compound & symmetry & method & result \\
\hline
C24H16Cd2N18 & P-1 & r2SCAN+rVV10 & elastic stiffness constant C11 23.6 GPa; elastic stiffness constant C12 9.6 GPa; elastic stiffness constant C13 9.1 GPa; elastic stiffness constant C22 20.7 GPa; elastic stiffness constant C23 7.3 GPa; elastic stiffness constant C33 32.1 GPa \\
C15H18N2O5 & P-1 & r2SCAN+rVV10 & calculated energy band gap 2.73 eV \\
Li3Rb2Br5 & C2/m & r2SCAN+rVV10 & distance to the convex hull 1 meV atom⁻¹; E_coh 3.23 eV atom⁻¹; ρ_calc 3.50 g/cm3 \\
Mn4ZnSnC2 & P-6m2 & DFT-r2SCAN & plasma energy ħω_p 3.04 eV; rms Fermi velocity ⟨v_F²⟩^(1/2) 3.45 ×10⁵ m/s; product of resistivity and mean free path 22.0 ×10⁻¹⁶ Ω m²; minimum plasma frequency 1.06 eV; plasma frequency along the direction where it is highest 3.64 eV; resistivity–mean free path product along the best axis 15.7 ×10⁻¹⁶ Ω m² \\
Sn2SbO6 & P42/mnm & DFT-HSE06 & calculated energy band gap 0.00 eV \\
Sn2Pd3Ge & P21/m & DFT-r2SCAN & perceptual lightness L* 84; a* value -1; CIELAB b* 5; chroma C* 5 \\
V3ScO9 & C2/c & GW (G₀W₀@r2SCAN) & calculated minimum vertical gap between the valence and conduction bands 4.79 eV; quasiparticle renormalization factor Z at the VBM 0.72; CBM quasiparticle weight Z 0.73 \\
Sc2BrCl3 & C2/m & r2SCAN+rVV10 & distance to the convex hull 31 meV atom⁻¹; E_coh 4.44 eV atom⁻¹; ρ_calc 3.23 g/cm3 \\
ZnPdZr & P63/mmc & DFT-r2SCAN & G 47.3 GPa; Young's modulus E 127 GPa; Poisson coefficient 0.34; ρ_calc 8.76 g/cm3; bulk modulus 133 GPa; AU 0.13 \\
Cs2PaS3 & C2/m & r2SCAN+rVV10 & enthalpy of formation -1.75 eV atom⁻¹ \\
Rb2NaNpSe4 & P2/m & r2SCAN+rVV10 shifted to the HSE06 gap & calculated excess of the optical onset over the energy gap 0.17 eV; direct absorption onset at α = 10 μm⁻¹ 1.32 eV; 589 nm absorption coefficient due to k-conserving transitions 11 per μm; η_max of an ideal 0.5 μm thick solar cell (direct transitions only) 25.0 % \\
Eu5Rh2 & C2/c & DFT-r2SCAN & μ_0M_s 2.04 T; spin polarization ratio at the Fermi level 39 % \\
GaIr3La4 & Pmm2 & DFT-r2SCAN & resistivity–mean free path product along the worst axis 40.0 ×10⁻¹⁶ Ω m² \\
AlZn3Sr2 & Cm & DFT-r2SCAN & imaginary part of the interband dielectric function at 0.5 eV 60; imaginary part of the interband dielectric function at 0.75 eV 51; imaginary part of the interband dielectric function at 1 eV 38; imaginary part of the interband dielectric function at 1.25 eV 24; imaginary part of the interband dielectric function at 1.5 eV 23; imaginary part of the interband dielectric function at 2 eV 20 \\
GaInPd2Ca & P4/nmm & DFT-r2SCAN & shortest Pd–Ga bond length 2.44 Å; shortest Pd–In bond length 2.74 Å; shortest Ca–Pd bond length 3.29 Å \\
C2H2N6 & P21/c & r2SCAN+rVV10 & electron band mass 6.00 m₀ \\